Relaxed structures from a DFT study of Sn on Zn's site near the interface of amorphous Al2O3 on amorphous InGaZn4O7

They can include metastable forms and reference structures, such as a clean host or a free molecule. Learned potentials proposed many of the starting structures, and made any amorphous part.

A periodic cell (Al52Ga11In11O155SnZn43), relaxed in r2SCAN:
273
Lattice="11 0 0 0 11 0 0 0 25.5228" pbc="T T T"
Al 3.608 1.355 0.014
Zn 3.505 4.401 0.004
O 5.418 3.804 0.119
Zn 0.682 1.371 0.154
O 8.544 7.76 0.173
Al 10.678 4.589 0.354
Zn 2.206 6.975 0.393
Zn 5.078 8.623 0.38
Ga 6.573 0.484 0.504
Zn 10.509 7.898 0.463
In 7.513 5.878 0.639
O 7.012 9.743 0.581
O 3.203 8.83 0.774
O 2.998 5.606 1.424
Sn 8.642 2.421 1.495
O 6.003 7.237 1.468
O 3.901 1.841 1.695
O 10.855 1.409 1.869
O 6.803 1.431 2.075
O 7.453 4.249 2.087
O 10.893 4.485 2.139
O 0.902 7.597 2.09
In 7.771 8.474 2.14
In 5.521 3.255 2.293
Zn 4.452 6.524 2.402
Zn 1.381 5.692 2.609
O 8.806 6.66 2.592
Zn 2.409 8.863 2.631
Zn 10.845 10.796 2.832
O 9.57 9.369 2.969
Ga 3.066 0.942 3.107
Zn 0.374 2.769 3.186
O 1.78 10.599 3.168
O 4.734 4.898 3.401
Zn 10.486 7.655 3.529
In 8.91 4.849 3.645
O 6.984 9.632 3.65
O 3.822 7.91 3.655
O 4.47 0.018 3.847
Zn 6.35 0.687 3.889
O 2.2 2.42 3.88
O 5.562 2.543 4.377
Zn 5.3 8.981 4.444
O 1.917 5.484 4.491
Ga 8.689 10.035 4.616
O 10.199 3.389 4.692
O 10.321 0.156 4.823
In 3.361 3.866 4.791
Zn 5.708 5.752 4.858
O 0.902 8.347 4.869
O 9.921 6.306 5.096
Zn 2.602 7.318 5.096
O 7.544 5.029 5.281
Zn 1.053 10.296 5.26
O 7.709 0.462 5.367
O 6.349 7.393 5.56
Zn 4.326 0.519 5.729
In 0.341 4.834 5.781
O 8.906 8.664 5.83
Zn 9.465 1.582 5.92
Ga 8.12 6.879 5.93
O 2.479 0.242 6.219
In 6.48 3.257 6.19
O 4.659 4.657 6.154
O 5.112 9.768 6.217
In 10.737 7.948 6.622
O 1.841 3.597 6.667
O 3.278 7.743 6.849
Zn 6.689 10.805 6.919
O 5.437 1.475 7.047
Zn 1.554 1.656 7.035
O 8.24 2.493 7.147
Zn 5.364 8.158 7.248
Zn 2.836 9.604 7.44
O 0.59 6.171 7.457
O 0.784 9.508 7.455
O 10.741 1.503 7.6
O 8.744 6.902 7.752
Zn 4.714 5.119 8.032
O 6.288 4.049 8.232
Zn 2.365 6.802 8.235
O 6.789 9.638 8.448
Zn 9.733 2.884 8.548
Ga 2 3.849 8.532
O 5.617 6.776 8.547
Zn 4.269 1.194 8.575
Zn 0.068 10.854 8.634
Zn 7.024 2.347 8.784
O 2.6 2.135 8.892
Zn 7.33 5.641 8.861
O 3.878 10.312 8.933
Zn 10.267 5.734 8.963
O 3.131 5.14 9.149
In 8.369 8.519 9.174
O 0.423 4.011 9.427
O 8.821 4.484 9.352
O 9.545 10.154 9.699
O 5.715 1.405 9.936
O 2.371 7.749 9.857
O 8.586 2.053 10.073
Zn 5.717 10.241 10.078
O 10.441 7.167 10.256
O 1.188 10.985 10.25
O 7.542 7.084 10.438
Zn 5.539 7.295 10.404
In 2.865 9.625 10.696
Ga 8.58 0.384 10.824
In 2.16 1.715 10.976
Ga 8.44 3.692 11.105
Ga 1.087 7.283 11.056
Zn 3.474 5.125 11.231
O 6.619 3.92 11.343
O 4.781 8.856 11.256
O 7.201 10.363 11.348
Ga 5.428 2.49 11.381
Zn 0.423 4.413 11.383
Zn 10.81 10.007 11.409
O 3.724 3.203 11.529
Zn 8.992 6.957 11.746
O 3.498 0.333 11.812
O 9.62 4.953 11.844
O 4.947 6.151 11.946
O 1.709 5.789 12.048
O 1.206 8.828 12.047
O 9.793 0.436 12.193
O 0.739 2.675 12.163
O 9.409 8.656 12.653
Zn 6.48 5.317 12.764
O 8.461 2.654 12.875
Zn 4.739 7.852 12.982
Zn 7.75 9.582 13.021
O 5.647 1.635 13.119
Ga 10.191 2 13.131
Al 4.133 0.546 13.412
O 8.006 6.239 13.61
Zn 0.019 8.595 13.691
Zn 9.671 5.294 13.796
O 3.013 7.54 13.873
Zn 4.309 3.28 14.026
Al 2.006 6.082 14.018
Ga 7.115 2.435 14.102
Zn 1.581 2.694 14.142
O 6.342 8.324 14.1
O 2.722 4.439 14.222
O 0.223 6.679 14.229
O 3.204 1.673 14.292
O 6.183 4.082 14.322
O 4.231 9.992 14.32
O 0.209 1.261 14.419
O 10.527 3.737 14.386
O 7.21 10.638 14.597
O 1.242 9.636 14.83
Al 2.861 8.933 14.931
Al 7.57 7.317 14.968
Al 5.786 9.763 15.242
Al 0.368 0.006 15.551
O 7.796 1.895 15.752
O 9.037 7.831 15.842
O 9.714 10.427 15.946
Al 8.129 0.187 15.963
Al 5.89 4.777 16.044
O 4.346 5.7 16.002
O 1.828 6.018 15.989
O 4.583 3.253 16.139
Al 10.752 3.776 16.105
Al 2.965 4.434 16.137
Al 0.189 6.714 16.055
O 6.829 6.371 16.234
O 1.488 3.261 16.253
O 5.318 0.163 16.538
O 10.097 5.423 16.583
O 3.188 8.433 16.579
O 6.349 8.898 16.69
O 7.383 4.152 16.972
Al 9.728 8.972 16.962
O 0.897 0.533 17.064
Al 4.822 1.785 17.084
O 0.329 8.201 17.059
O 9.843 2.862 17.234
Al 3.494 6.495 17.393
Al 1.605 2.001 17.524
Al 7.949 2.533 17.514
Al 8.523 5.384 17.521
O 7.729 0.014 17.71
Al 6.409 7.462 17.791
Al 1.922 8.669 17.813
O 3.274 1.536 17.928
O 3.063 4.724 17.927
Al 6.068 10.247 17.96
O 6.151 2.326 18.19
O 5.007 6.568 18.431
O 7.766 6.606 18.573
O 2.403 7.206 18.608
O 9.47 9.428 18.664
O 2.201 10.042 18.84
O 1.079 2.937 18.924
O 8.768 1.901 19.087
Al 10.179 3.077 19.088
O 9.15 4.577 19.076
O 5.987 8.827 19.072
Al 8.928 0.139 19.227
Al 3.311 0.351 19.249
O 5.071 0.128 19.312
Al 2.494 4.184 19.483
Al 5.727 3.084 19.706
O 6.436 4.678 20.043
O 1.109 5.306 20.042
O 3.927 3.082 20.096
Al 8.167 5.617 20.145
Al 5.176 5.921 20.066
Al 9.987 8.492 20.056
O 0.714 8.413 20.151
O 10.659 0.256 20.263
Al 2 6.966 20.313
Al 1.166 10.146 20.424
O 9.341 6.972 20.467
O 7.747 10.807 20.548
O 3.552 5.561 20.616
Al 5.034 8.629 20.552
Al 6.091 0.327 20.833
O 2.439 0.415 20.799
O 10.495 3.042 20.931
O 3.306 8.319 20.955
O 5.901 2.051 21.139
O 5.851 7.144 21.177
Al 0.528 4.386 21.398
O 9.493 9.176 21.635
O 5.3 9.969 21.648
Al 10.719 1.443 21.657
Al 4.252 2.605 21.831
O 2.14 3.772 22.012
O 8.338 5.545 22.028
O 1.814 6.638 22.12
Al 9.015 7.292 22.185
Al 8.396 10.482 22.219
O 0.933 10.063 22.371
O 9.209 1.136 22.516
Al 3.257 5.322 22.481
Al 2.329 0.311 22.597
Al 2.968 8.051 22.728
O 3.947 1.138 22.778
O 4.681 4.064 22.793
O 1.041 1.619 22.916
O 6.823 0.304 23.004
O 10.755 4.823 22.951
O 7.621 7.918 23.019
O 4.2 6.806 23.136
Al 5.96 7.205 23.074
Al 8.932 4.585 23.348
O 10.422 7.49 23.269
O 7.523 3.382 23.403
Al 10.607 9.3 23.387
O 3.263 9.806 23.45
Al 5.05 10.541 23.369
Al 7.861 1.663 23.519
Al 1.594 3.275 23.736
Al 0.807 6.36 23.651
O 8.957 9.948 23.892
Al 5.989 4.199 23.996
O 2.248 5.085 24.063
O 5.747 8.856 24.1
O 6.488 5.864 24.222
O 1.944 7.838 24.216
Al 7.687 8.895 24.551
O 2.938 2.728 24.759
Al 2.124 9.533 24.984
O 5.02 0.398 25.064
O 0.338 3.176 25.06
O 0.299 9.499 25.091
O 9.039 4.724 25.151
O 7.948 1.491 25.269
O 2.217 0.282 25.389
O 0.319 6.152 25.417

A periodic cell (Al52Ga11In11O155SnZn43, charge +1, net moment 1 μB), relaxed in r2SCAN:
273
Lattice="11 0 0 0 11 0 0 0 25.5228" pbc="T T T"
Al 3.618 1.355 0.034
Zn 3.533 4.402 0.029
Zn 0.606 1.293 0.128
O 5.477 3.854 0.162
O 8.561 7.766 0.164
Al 10.704 4.584 0.343
Zn 2.236 6.96 0.368
Zn 5.07 8.588 0.359
Ga 6.591 0.467 0.495
Zn 10.52 7.924 0.459
In 7.547 5.884 0.648
O 7.022 9.733 0.574
O 3.202 8.814 0.776
Sn 8.658 2.434 1.343
O 2.985 5.603 1.442
O 5.996 7.213 1.458
O 3.978 1.842 1.702
O 10.543 1.453 1.826
O 6.953 1.41 2.059
O 7.596 4.11 2.093
O 10.868 4.457 2.131
O 0.868 7.609 2.097
In 7.753 8.47 2.135
In 5.572 3.238 2.307
Zn 4.44 6.528 2.414
O 8.707 6.608 2.544
Zn 1.35 5.711 2.596
Zn 2.384 8.889 2.623
Zn 10.816 10.813 2.847
O 9.551 9.359 2.96
O 1.738 10.665 3.027
Ga 3.073 0.951 3.08
Zn 0.358 2.783 3.192
O 4.769 4.89 3.392
Zn 10.496 7.688 3.562
O 3.797 7.927 3.644
O 6.962 9.641 3.637
In 8.918 4.873 3.689
O 4.458 0.03 3.841
O 2.188 2.447 3.805
Zn 6.361 0.676 3.888
O 5.658 2.53 4.343
O 1.9 5.502 4.474
Zn 5.286 8.975 4.452
Ga 8.663 10.031 4.607
O 10.186 3.389 4.686
O 10.303 0.174 4.795
In 3.326 3.896 4.77
Zn 5.7 5.753 4.878
O 0.894 8.378 4.885
O 9.935 6.315 5.054
Zn 2.587 7.346 5.097
O 7.544 5.053 5.304
O 7.707 0.446 5.386
Zn 0.977 10.303 5.359
O 6.327 7.405 5.56
Zn 4.309 0.514 5.727
In 0.337 4.84 5.785
O 8.911 8.65 5.789
Zn 9.448 1.568 5.943
Ga 8.094 6.898 5.946
O 4.65 4.628 6.137
O 2.459 0.251 6.195
In 6.481 3.246 6.195
O 5.097 9.772 6.215
O 1.841 3.6 6.647
In 10.715 7.941 6.654
O 3.268 7.753 6.846
Zn 6.671 10.81 6.936
O 5.418 1.477 7.027
Zn 1.563 1.658 7.061
O 8.235 2.492 7.155
Zn 5.366 8.18 7.276
O 0.757 9.542 7.425
Zn 2.833 9.612 7.442
O 0.583 6.167 7.452
O 10.737 1.504 7.589
O 8.764 6.934 7.743
Zn 4.708 5.112 8.022
O 6.281 4.049 8.223
Zn 2.369 6.801 8.232
O 6.772 9.611 8.439
Ga 1.998 3.855 8.526
O 5.612 6.767 8.541
Zn 4.275 1.204 8.58
Zn 9.741 2.886 8.557
Zn 0.062 10.867 8.651
Zn 7.035 2.367 8.805
O 2.594 2.138 8.876
Zn 7.318 5.638 8.88
O 3.87 10.322 8.928
Zn 10.261 5.734 8.978
O 3.127 5.146 9.137
In 8.364 8.528 9.216
O 8.812 4.486 9.348
O 0.417 4.011 9.415
O 9.543 10.167 9.699
O 2.338 7.773 9.834
O 5.723 1.403 9.932
O 8.595 2.058 10.078
Zn 5.71 10.239 10.082
O 10.426 7.182 10.248
O 1.185 10.992 10.254
O 7.534 7.07 10.441
Zn 5.529 7.285 10.404
In 2.861 9.627 10.7
Ga 8.579 0.391 10.834
In 2.163 1.717 10.978
Ga 8.441 3.694 11.116
Ga 1.075 7.291 11.051
Zn 3.47 5.122 11.242
O 4.774 8.85 11.247
O 6.616 3.922 11.333
O 7.214 10.333 11.327
Ga 5.426 2.49 11.382
Zn 0.428 4.411 11.384
Zn 10.809 10.016 11.427
O 3.72 3.2 11.497
O 3.507 0.334 11.806
O 9.626 4.956 11.839
Zn 8.986 6.953 11.759
O 4.944 6.149 11.947
O 1.706 5.794 12.033
O 1.206 8.832 12.047
O 9.785 0.439 12.206
O 0.738 2.675 12.159
O 9.413 8.657 12.649
Zn 6.476 5.314 12.766
O 8.459 2.657 12.873
Zn 4.741 7.852 12.984
Zn 7.753 9.582 13.024
O 5.652 1.632 13.112
Ga 10.193 2.006 13.142
Al 4.138 0.542 13.41
O 8.008 6.236 13.606
Zn 0.02 8.59 13.695
Zn 9.674 5.288 13.796
O 3.014 7.538 13.87
Zn 4.316 3.276 14.048
Al 2.007 6.081 14.02
Ga 7.117 2.433 14.104
Zn 1.587 2.69 14.143
O 6.346 8.321 14.1
O 2.725 4.437 14.215
O 0.222 6.672 14.222
O 3.211 1.672 14.286
O 6.186 4.081 14.324
O 4.234 9.987 14.318
O 0.221 1.254 14.415
O 10.519 3.724 14.385
O 7.211 10.639 14.594
O 1.244 9.627 14.836
Al 2.865 8.926 14.934
Al 7.576 7.314 14.968
Al 5.79 9.76 15.242
Al 0.373 0.002 15.552
O 7.8 1.894 15.751
O 9.05 7.824 15.835
O 9.717 10.423 15.945
Al 8.133 0.186 15.961
Al 5.893 4.775 16.049
O 4.349 5.7 16.003
O 1.824 6.014 15.984
O 4.587 3.253 16.144
Al 10.748 3.768 16.105
Al 2.962 4.44 16.136
Al 0.183 6.71 16.051
O 6.838 6.367 16.237
O 1.488 3.26 16.251
O 5.319 0.161 16.539
O 10.094 5.415 16.578
O 3.194 8.422 16.582
O 6.361 8.896 16.691
O 7.383 4.146 16.979
Al 9.733 8.968 16.959
O 0.901 0.529 17.066
Al 4.826 1.784 17.087
O 0.332 8.192 17.064
O 9.846 2.852 17.239
Al 3.504 6.496 17.397
Al 1.605 2 17.521
Al 7.951 2.526 17.519
Al 8.523 5.381 17.519
O 7.731 0.02 17.71
Al 6.415 7.46 17.794
Al 1.925 8.658 17.814
O 3.276 1.541 17.929
O 3.065 4.726 17.926
Al 6.072 10.245 17.957
O 6.153 2.322 18.198
O 5.015 6.561 18.436
O 7.771 6.604 18.577
O 2.414 7.201 18.618
O 9.471 9.426 18.662
O 2.208 10.033 18.839
O 1.083 2.936 18.925
O 8.77 1.901 19.099
Al 10.183 3.075 19.092
O 9.159 4.575 19.079
O 5.982 8.826 19.073
Al 8.929 0.137 19.224
Al 3.311 0.349 19.238
O 5.07 0.128 19.307
Al 2.494 4.177 19.474
Al 5.733 3.085 19.711
Al 9.993 8.487 20.049
O 3.933 3.091 20.106
O 6.443 4.679 20.057
O 1.122 5.295 20.062
Al 8.174 5.615 20.142
Al 5.18 5.92 20.072
O 0.719 8.404 20.152
O 10.666 0.249 20.261
Al 2.007 6.96 20.321
Al 1.171 10.139 20.413
O 9.345 6.97 20.469
O 7.743 10.797 20.547
O 3.559 5.566 20.636
Al 5.027 8.632 20.552
Al 6.086 0.325 20.818
O 2.437 0.423 20.79
O 10.51 3.037 20.942
O 3.3 8.325 20.973
O 5.905 2.049 21.148
O 5.843 7.15 21.186
Al 0.544 4.373 21.417
O 9.508 9.173 21.635
O 5.287 9.977 21.646
Al 10.729 1.432 21.653
Al 4.254 2.614 21.839
O 2.154 3.761 22.046
O 8.348 5.546 22.035
O 1.817 6.631 22.137
Al 9.019 7.294 22.183
Al 8.397 10.469 22.21
O 0.946 10.057 22.361
O 9.208 1.131 22.497
Al 3.263 5.326 22.497
Al 2.336 0.308 22.577
Al 2.962 8.057 22.74
O 3.946 1.143 22.783
O 4.69 4.069 22.817
O 1.043 1.602 22.945
O 6.821 0.295 23.006
O 10.764 4.81 22.976
O 7.622 7.934 23.005
Al 5.962 7.216 23.07
O 4.199 6.816 23.165
Al 8.94 4.578 23.343
O 10.42 7.491 23.281
O 7.523 3.388 23.406
Al 10.612 9.305 23.37
Al 5.052 10.55 23.366
Al 7.848 1.669 23.46
O 3.256 9.827 23.478
Al 0.804 6.362 23.656
Al 1.618 3.26 23.76
O 8.964 9.953 23.886
Al 6.003 4.221 24.006
O 2.253 5.087 24.093
O 5.749 8.863 24.098
O 6.517 5.881 24.225
O 1.925 7.856 24.224
Al 7.698 8.895 24.541
O 2.976 2.735 24.777
Al 2.126 9.55 25.002
O 5.034 0.411 25.069
O 0.362 3.139 25.099
O 0.298 9.548 25.087
O 7.976 1.464 25.218
O 9.047 4.665 25.169
O 0.316 6.157 25.426
O 2.211 0.292 25.49

A periodic cell (Al52Ga11In11O155SnZn43, charge +2), relaxed in r2SCAN:
273
Lattice="11 0 0 0 11 0 0 0 25.5228" pbc="T T T"
Zn 0.532 1.184 0.001
Al 3.636 1.352 0.017
Zn 3.547 4.413 0.069
O 8.557 7.714 0.145
O 5.572 3.949 0.215
Zn 5.039 8.574 0.332
Al 10.778 4.544 0.361
Zn 2.227 6.977 0.391
Ga 6.622 0.44 0.47
Zn 10.506 7.943 0.464
O 7.065 9.719 0.553
In 7.495 5.864 0.673
O 3.184 8.827 0.779
Sn 8.61 2.526 1.158
O 5.947 7.221 1.437
O 2.955 5.607 1.461
O 10.307 1.597 1.74
O 3.989 1.87 1.678
O 6.994 1.438 1.985
O 7.729 4 2.149
O 10.848 4.444 2.145
O 0.839 7.627 2.098
In 7.729 8.459 2.125
In 5.591 3.225 2.322
Zn 4.41 6.547 2.436
O 8.532 6.544 2.516
Zn 1.32 5.741 2.621
Zn 2.353 8.952 2.622
O 1.67 10.759 2.842
Zn 10.751 10.899 2.796
O 9.539 9.377 2.91
Ga 3.045 0.987 3.037
Zn 0.341 2.812 3.22
O 4.794 4.896 3.379
Zn 10.54 7.789 3.622
O 3.762 7.97 3.629
O 6.936 9.678 3.596
In 8.937 4.903 3.734
O 4.415 0.067 3.818
O 2.175 2.483 3.775
Zn 6.348 0.684 3.865
O 5.723 2.534 4.324
Zn 5.273 8.989 4.443
O 1.908 5.536 4.478
Ga 8.636 10.06 4.564
O 10.281 0.225 4.729
O 10.184 3.4 4.715
In 3.312 3.925 4.771
Zn 5.708 5.763 4.878
O 0.909 8.444 4.913
O 9.989 6.339 4.994
Zn 2.588 7.393 5.11
O 7.56 5.101 5.338
O 7.701 0.457 5.375
Zn 0.888 10.351 5.433
O 6.298 7.438 5.54
Zn 4.276 0.52 5.713
O 8.932 8.644 5.686
In 0.35 4.865 5.799
Zn 9.431 1.595 5.935
Ga 8.06 6.948 5.949
O 4.66 4.63 6.124
O 2.428 0.266 6.182
In 6.478 3.252 6.206
O 5.093 9.799 6.192
O 1.856 3.622 6.643
In 10.687 7.952 6.688
O 3.26 7.786 6.859
Zn 6.654 10.844 6.931
O 5.386 1.496 7.001
Zn 1.57 1.681 7.077
O 8.218 2.49 7.163
Zn 5.354 8.226 7.29
O 0.713 9.579 7.424
O 0.578 6.183 7.458
Zn 2.798 9.636 7.453
O 10.731 1.52 7.568
O 8.787 7.013 7.719
Zn 4.71 5.131 8.015
O 6.275 4.061 8.226
Zn 2.372 6.812 8.237
O 6.756 9.625 8.421
Ga 2.006 3.869 8.533
O 5.621 6.785 8.527
Zn 4.277 1.217 8.58
Zn 9.743 2.899 8.556
Zn 0.051 10.907 8.673
Zn 7.039 2.392 8.827
O 2.591 2.147 8.872
Zn 7.312 5.647 8.898
O 3.858 10.335 8.92
Zn 10.268 5.743 9.002
O 3.134 5.163 9.132
O 8.812 4.501 9.335
In 8.342 8.566 9.253
O 0.419 4.019 9.412
O 9.544 10.19 9.703
O 2.324 7.793 9.829
O 5.729 1.406 9.931
O 8.604 2.071 10.082
Zn 5.701 10.251 10.085
O 1.182 0.005 10.264
O 10.426 7.195 10.256
O 7.534 7.07 10.438
Zn 5.524 7.287 10.4
In 2.857 9.635 10.705
Ga 8.581 0.405 10.844
In 2.168 1.723 10.988
Ga 8.446 3.7 11.125
Ga 1.076 7.3 11.06
O 4.773 8.854 11.24
O 6.618 3.927 11.325
Zn 3.473 5.125 11.254
O 7.235 10.298 11.299
Ga 5.428 2.493 11.386
Zn 0.437 4.411 11.392
Zn 10.808 10.024 11.447
O 3.722 3.204 11.483
O 3.522 0.339 11.8
O 9.633 4.96 11.834
Zn 8.987 6.954 11.765
O 4.951 6.153 11.943
O 1.712 5.798 12.032
O 1.212 8.84 12.056
O 9.776 0.443 12.222
O 0.739 2.676 12.164
O 9.422 8.658 12.65
Zn 6.476 5.312 12.771
O 8.46 2.662 12.873
Zn 4.744 7.855 12.984
Zn 7.759 9.579 13.024
O 5.662 1.627 13.107
Ga 10.195 2.012 13.156
Al 4.148 0.536 13.41
O 8.013 6.232 13.604
Zn 0.025 8.583 13.706
Zn 9.679 5.285 13.799
O 3.02 7.532 13.875
Al 2.014 6.077 14.03
Ga 7.122 2.43 14.107
Zn 1.594 2.682 14.149
Zn 4.322 3.271 14.062
O 6.352 8.312 14.099
O 2.728 4.43 14.22
O 0.229 6.662 14.228
O 3.22 1.667 14.283
O 6.188 4.076 14.326
O 4.239 9.979 14.316
O 0.231 1.248 14.419
O 10.512 3.714 14.389
O 7.214 10.632 14.592
O 1.249 9.618 14.846
Al 2.871 8.919 14.94
Al 7.581 7.306 14.971
Al 5.795 9.749 15.241
Al 0.38 10.996 15.558
O 7.806 1.886 15.752
O 9.058 7.814 15.836
O 9.722 10.415 15.947
Al 8.139 0.177 15.959
O 4.354 5.689 16.013
O 1.831 6.007 15.994
Al 10.747 3.755 16.11
Al 2.964 4.43 16.145
Al 5.897 4.763 16.056
Al 0.186 6.698 16.058
O 4.591 3.242 16.151
O 6.852 6.353 16.244
O 1.488 3.253 16.258
O 5.322 0.15 16.539
O 10.095 5.402 16.582
O 3.201 8.41 16.589
O 6.366 8.883 16.69
O 7.384 4.132 16.988
Al 9.739 8.959 16.959
O 0.905 0.518 17.076
Al 4.829 1.772 17.092
O 0.336 8.179 17.073
O 9.851 2.836 17.248
Al 3.506 6.486 17.402
Al 1.605 1.992 17.527
Al 7.957 2.512 17.524
Al 8.52 5.373 17.518
O 7.736 0.009 17.71
Al 6.418 7.448 17.797
Al 1.931 8.644 17.817
O 3.277 1.536 17.936
O 3.068 4.713 17.938
Al 6.074 10.232 17.951
O 6.158 2.307 18.206
O 5.018 6.548 18.445
O 7.77 6.589 18.587
O 2.418 7.188 18.628
O 9.476 9.41 18.665
O 2.215 10.016 18.849
O 1.086 2.923 18.939
O 8.775 1.886 19.111
Al 10.186 3.063 19.099
O 9.162 4.561 19.083
O 5.98 8.816 19.073
Al 8.933 0.121 19.221
Al 3.31 0.341 19.239
O 5.069 0.119 19.302
Al 2.494 4.16 19.482
Al 5.744 3.068 19.719
Al 9.999 8.464 20.046
O 3.944 3.076 20.126
O 6.449 4.662 20.076
O 1.123 5.278 20.088
Al 8.178 5.596 20.143
Al 5.18 5.899 20.075
O 0.724 8.384 20.165
O 10.678 0.234 20.264
Al 2.009 6.944 20.331
Al 1.178 10.122 20.412
O 9.346 6.951 20.478
Al 5.02 8.612 20.545
O 7.747 10.768 20.544
O 3.562 5.55 20.653
Al 6.088 0.298 20.8
O 2.438 0.415 20.796
O 10.512 3.027 20.963
O 3.299 8.301 20.988
O 5.926 2.026 21.161
O 5.838 7.133 21.19
Al 0.545 4.358 21.445
O 9.534 9.155 21.637
O 5.283 9.959 21.638
Al 10.738 1.414 21.65
Al 4.276 2.596 21.85
O 2.156 3.752 22.076
O 8.377 5.517 22.059
O 1.82 6.612 22.159
Al 9.031 7.269 22.189
Al 8.399 10.429 22.202
O 0.96 10.043 22.369
O 9.207 1.108 22.477
Al 3.265 5.314 22.51
Al 2.346 0.29 22.58
O 3.954 1.124 22.79
O 4.701 4.061 22.829
Al 2.965 8.039 22.753
O 6.822 0.257 23.004
O 1.042 1.581 22.979
O 10.757 4.774 23.029
O 7.627 7.941 22.975
Al 5.971 7.214 23.057
O 4.208 6.799 23.194
O 10.424 7.478 23.295
Al 7.825 1.65 23.388
O 7.511 3.37 23.401
Al 8.948 4.515 23.35
Al 10.616 9.294 23.352
Al 5.058 10.529 23.357
O 3.269 9.802 23.481
Al 0.806 6.352 23.677
Al 1.665 3.242 23.783
O 8.975 9.934 23.884
Al 6.012 4.233 24.003
O 2.249 5.086 24.125
O 5.759 8.846 24.096
O 6.586 5.875 24.207
O 1.907 7.854 24.242
Al 7.711 8.87 24.531
O 3.076 2.763 24.753
Al 2.129 9.557 24.994
O 5.054 0.399 25.068
O 8.02 1.434 25.148
O 0.445 3.094 25.149
O 0.294 9.593 25.09
O 9.053 4.369 25.295
O 2.22 0.311 25.436
O 0.264 6.143 25.433
